First-principles data

Within LAK, the (010) face of orthorhombic Cd₃SeTe₂ (No. 44) (film 13.5 angstroms in thickness) is found to have a theoretical energy band gap of 1.64 eV.
In2Sc2Cd2O7N (R3m) (far pair) was studied in r²SCAN (remark: doubtful: it includes the strain energy of another functional's geometry), where its pair association energy (negative favors association) equals -0.055 eV.